Simulation summary

We ran RPBE//r²SCAN+rVV10 on the reaction AsH3(g) → AsH2* + H* (dissociative adsorption; AsH2 goes to the In atom and H to the As atom) at two bonded surface atoms (bare In and bare As) on unpassivated clean GaAs(110) surface (1.35 nm² cell) (remark: r2SCAN+rVV10 missed its lab check on barriers) and found that its Ea from the adsorbed state is 1.25 eV, its relative energy of the transition state (zero = separated reactants) is 1.19 eV and its barrier for the reverse reaction is 1.33 eV.

We ran r²SCAN on an O atom (bonded to 2 In and 2 Zn; 3.48 Å from the defect) at an O vacancy (charge +2; the missing O was bonded to 1 In and 2 Zn; nearest metals Zn at 2.2 Å, In at 2.2 Å, Zn at 2.2 Å, Zn at 2.5 Å and Zn at 2.8 Å) in amorphous In-Zn oxide (In:Zn = 1:3) (remark: such values missed their lab check; a learned potential made the glass) and found that its ¹⁷O NMR quadrupolar coupling parameter C_Q is 1.71 MHz and its quadrupolar asymmetry parameter ηQ is 0.81.

We ran r²SCAN-D4//ωB97X-D3(BJ) on the reactant complex for gas-phase oxidative addition of H2S to RhH(CO)3 to give RhH2(SH)(CO)3 (singlet) (remark: not checked against measurements) and found that its H(298 K) − ΣH(free reactants, 298 K) is -40.6 kJ mol⁻¹.

When a pair made of Hf at the Al position and interstitial H in theta-aluminium oxide (charge +1, spin 1/2, on the Al site with 6 O at a mean 1.93 Å, about Cs symmetry, nucleus: O with 4 Al at 1.79 to 2.00 Å, 2.48 Å from the atom with the most spin, mean of 2 alike) is calculated with r²SCAN on HSE06 geometries (remark: this charge is never the stable one), the ¹⁷O quadrupole coupling constant is -0.84 MHz and the Voronoi spin population of the atom is 0.010 electrons.

We ran r²SCAN on r²SCAN+rVV10 geometries on a surface N atom (bonded to 2 Si, and to Si of the adsorbate; 0.2 Å below the adsorbate-free surface's top heavy atom) beside intact adsorbed Si(OEt)4 on beta-Si3N4 (0001) (clean surface) (coverage 0.67 per nm²) (remark: the surface is metastable, as it has a lower form; partly dissociated, with a bond stretched by over 18%) and found that its ground-state Bader charge of N is -2.28 e and its final-state Bader charge of N, including the core-hole charge is -1.70 e.

We ran PBEsol on rescaled r²SCAN geometries on a substrate-free layer, 0.66 nm thick, parallel to the (110) plane of Os2Al3 (I4/mmm) (3 atomic layers, 300 K, current along [1-1-1]) (remark: not checked against measurements) and found that its ballistic Landauer conductance per unit width at μ − EF = -0.2 eV is 5.61 G₀/nm, its ballistic Landauer conductance per unit width at μ − EF = -0.1 eV is 5.79 G₀/nm, its ballistic Landauer conductance per unit width at μ − EF = +0.1 eV is 5.07 G₀/nm and its ballistic Landauer conductance per unit width at μ − EF = +0.2 eV is 4.23 G₀/nm.

When a wurtzite Al0.67Sc0.33N(0001) capacitor with short-circuited Mo(110) electrodes (8 cation planes thick, ordered alloy with zigzag chains of the rarer cation, bcc Mo strained to fit the film, single domain, with Si in place of all the outermost cations at its top interface, at the top electrode) is calculated with RPBE on r²SCAN+rVV10 geometries (remark: the same calculation in r2SCAN+rVV10 missed its lab check; an interface reacted; includes any change in the interface's bonding), the electron barrier change ΔΦn upon polarization switching (away from the electrode minus toward it) is -1.15 eV.

When the reaction Pt(CH3)3(Cp)* → Pt(CH2)(CH3)2(Cp)* + H* on Si-terminated PtSi(011) (axes b < a < c) precovered with 17.7 Pt per nm² (1.58 nm² cell) is calculated with rev-vdW-DF2 (remark: this method missed its lab check on clean surfaces' barriers; the barrier may be far too high, as the path may not begin at the reactant's lowest pose; it binds differently on the clean surface), the TS energy shift, covered minus clean surface, gas-referenced is -1.54 eV.